Calculated properties

Within RPBE//rev-vdW-DF2, Al(acac) adsorbed on Ru(10-15) (acac: acetylacetonate) (remark: the same calculation in rev-vdW-DF2 missed its lab check) is found to have a formation energy w.r.t. Al(s) + CH4(g) + H2O(g) + H2(g) of 3.22 eV.
Within rev-vdW-DF2, SiH3SiH2 adsorbed on the Si-terminated TaSi2(10-12) surface pre-covered by 6.5 I nm⁻² (1.53 nm² cell) (remark: this method missed its lab check on clean surfaces; the surface itself rearranges; an adsorbed state may be short-lived; the search may have missed a lower arrangement of the layer) is found to have a reaction energy of formation from gaseous SiH4 and gaseous H2 of 0.62 eV and a change in E_ads with respect to the pristine surface (positive = less strongly bound) of 2.02 eV.
an interstitial O2 molecule in amorphous In-Ga-Zn oxide (In:Ga:Zn = 1:3:2) (at a site beside a void where it rests at charge 0 as a triplet O2 molecule, with O bonded to In at 2.39 Å, and O bonded to Zn at 2.41 Å, Fermi level at the conduction band minimum, against O2 gas) was studied in HISS (remark: a learned potential made the glass; not checked against measurements, and a related check on crystals missed; without dispersion; one site in one model), where its ΔEf (charge 0) equals 1.73 eV, its ΔEf (charge -1) equals -0.05 eV and its ΔEf (charge -2) equals -1.21 eV.
a substitutional nitrogen impurity (N_O) in amorphous In-Ga-Zn-O of composition In:Ga:Zn = 2:2:1 (at an O site originally bonded to In at 2.05 Å, In at 2.07 Å, In at 2.14 Å, Fermi level at the conduction band minimum, against ½N2 and ½O2) was studied in DD-PBE0 (remark: a learned potential made the glass; not checked against measurements, and a related check on crystals missed; one site in one model), where its ΔEf (charge +1) equals 5.61 eV and its ΔEf (charge -1) equals 3.53 eV.
Within r2SCAN, F interstitial in amorphous In-Ga-Zn-O (In:Ga:Zn = 4:2:3) (at a site where it rests at charge -1 as a fluoride ion, with F bonded to Zn at 2.00 Å, In at 2.24 Å, In at 2.25 Å, Fermi level at the conduction band minimum, against ½F2) (remark: a learned potential made the glass; not checked against measurements; one site in one model) is found to have a ΔEf (charge -1) of -2.83 eV.
Within RPBE//rev-vdW-DF2, atomic O adsorbed on Ir(211) precovered with 3.7 O per nm² (1.09 nm² cell) (remark: the same calculation in rev-vdW-DF2 missed its lab check on clean surfaces) is found to have a reaction energy of formation from gaseous H2O and gaseous H2 of 1.23 eV and a change in E_ads with respect to the pristine surface (positive = less strongly bound) of 1.16 eV.
Within optB88-vdW//rev-vdW-DF2, Ir(CH3C(O)CHC(CH2)O)(CO)2 adsorbed on Si-terminated IrSi(011) (axes b < a < c) (remark: the same calculation in rev-vdW-DF2 missed its lab check; a bond is so stretched that an adsorbate may be little more than its pieces) is found to have a formation energy w.r.t. Ir(s) + CH4(g) + H2O(g) + H2(g) of 6.72 eV.
F on O's site in amorphous In-Ga-Zn oxide (In:Ga:Zn = 2:3:1) (at an O site originally bonded to Ga at 1.87 Å, In at 2.12 Å, In at 2.14 Å, Fermi level at the conduction band minimum, against ½F2 and ½O2) was studied in DD-PBE0 (remark: a learned potential made the glass; not checked against measurements; one site in one model; includes a lasting rearrangement of the glass), where its ΔEf (charge -1) equals -0.98 eV.
CCCC adsorbed on Al-terminated γ-TiAl(110) was studied in r2SCAN+rVV10//rev-vdW-DF2 (remark: the same calculation in rev-vdW-DF2 missed its lab check; the slab's lower magnetic state isn't used), where its reaction energy of formation from gaseous CH4 and gaseous H2 equals 6.30 eV.
surface-bound SiF2I on (10-11)-oriented hexagonal MoSi2 with silicon termination was studied in rev-vdW-DF2 (remark: this method missed its lab check), where its formation energy relative to HF(g), SiH4(g), HI(g) and H2(g) equals -4.19 eV.
Mo(N(CH3)2)4(NH2) adsorbed on Mo/N-terminated β-Mo2N(001) was studied in RPBE//rev-vdW-DF2 (remark: the same calculation in rev-vdW-DF2 missed its lab check), where its formation energy w.r.t. Mo(s) + CH4(g) + NH3(g) + H2(g) equals 10.03 eV.
the Co(PF3)2 adsorbate on the Al/Co-terminated CoAl(110) facet was studied in rev-vdW-DF2 (remark: this method missed its lab check), where its formation energy w.r.t. Co(s) + HF(g) + PH3(g) + H2(g) equals -4.66 eV.
Within HSE06, an O vacancy near the interface of amorphous HfO2 on amorphous InGa3Zn2O8 (5.0 Å into the amorphous InGa3Zn2O8 from interface 1, at a site bonded to 2 Ga + 1 Zn, Fermi level at the VBM of amorphous InGa3Zn2O8, against O2 molecules) (remark: one site in one model; includes a wider rearrangement of the stack; a lower structure may be missing; not checked against measurements) is found to have a ΔEf, charge state +2 of -3.41 eV.
BH2 adsorbed on Mo(110) precovered with 7.1 F per nm² (1.12 nm² cell) was studied in r2SCAN+rVV10//rev-vdW-DF2 (remark: the same calculation in rev-vdW-DF2 missed its lab check on clean surfaces; the layer rearranges into a higher form than its reference, and a lower one may exist), where its reaction energy of formation from gaseous BH3 and gaseous H2 equals -2.56 eV and its change in E_ads with respect to the pristine surface (positive = less strongly bound) equals 0.09 eV.
Rh self-adatom on fcc Rh(311) (ideal cut) was studied in PBEsol (remark: not checked against measurements), where its energy of formation, E_f, measured from the bulk equals 0.54 eV.
interstitial oxygen in amorphous indium gallium oxide (In:Ga = 1:1) (at a site where it rests at charge 0 as a peroxide ion, with O bonded to Ga at 1.97 Å, In at 2.23 Å, In at 2.53 Å, and O bonded to Ga at 1.85 Å, In at 2.34 Å, Fermi level at the conduction band minimum, against ½O2) was studied in HSE06 (remark: a learned potential made the glass; not checked against measurements, and a related check on crystals missed; a single hole may be bound too weakly; one site in one model), where its ΔEf (charge -1) equals 0.65 eV.